compound	system	method	remark	result
TiN (100), bare	reaction Mo(PhEt)2 → Mo(PhEt)* + PhEt* (Mo(PhEt)2 = bis(ethylbenzene)molybdenum) at a full inhibitor layer of butanal (bound by butanal → C4H7O* + ½ H2; 5.6 per nm²), cell footprint 1.78 nm², gas pressure set to 10 Pa	transition-state theory on rev-vdW-DF2//r2SCAN+rVV10	not checked against measurements; a structure isn't fully relaxed; a surface atom is drawn up, over an unknown barrier; from a constrained structure, not a true saddle; its electronic state is in doubt; the final products' energy is unknown; the inhibitors move aside, over an unknown barrier; with estimated vibrations	common logarithm of the net per-site reaction rate in s⁻¹ at 150 °C, competition from other reactions ignored -94.1; common logarithm of the net per-site reaction rate in s⁻¹ at 250 °C, competition from other reactions ignored -76.5; common logarithm of the net per-site reaction rate in s⁻¹ at 350 °C, competition from other reactions ignored -64.4
amorphous Si₃N₄ with 4.3×10¹⁴ cm⁻² NH₂ and 4.3×10¹⁴ cm⁻² NH	reaction NH2* + Hacac → acac* + NH3 (Hacac = acetylacetone (enol)), 1.16 nm² supercell	r2SCAN+rVV10	one patch of a glass that a learned potential made; the slab has a lower form	q_B(reacting Si, TS) from Bader charge analysis 3.20 e; q_B(reacting N, TS) from Bader charge analysis -1.41 e; q_B(reacting O, TS) from Bader charge analysis -1.30 e; q_B(reacting H, TS) from Bader charge analysis 0.54 e
reaction Si(OH)₃(CH₃) + S(O)₂(OH)(OOH) → Si(OH)₃(OCH₃) + H₂SO₄ in aqueous solution	pure water as a continuum only, non-dissociated solutes at 1 mol/L	LC-ωPBE-D3(BJ)/SMD//B3LYP-D4	checked against only a few measurements	reaction free energy at 25 °C -351.2 kJ mol⁻¹
near-interface C dangling bond (top-layer C_Si, three C–C back bonds) in model 4 of polar-face 4H-SiC/SiO₂	0.9 Å into the 4H-SiC from interface 1, the Si face, (0001), of 4H-SiC against SiO2, total charge 0, reaction: C• + HF → C-F + H	RPBE	one path at one site in one model; not checked against measurements	forward energy barrier 2.47 eV; reverse reaction barrier 0.68 eV; total-energy change from initial to final state 1.79 eV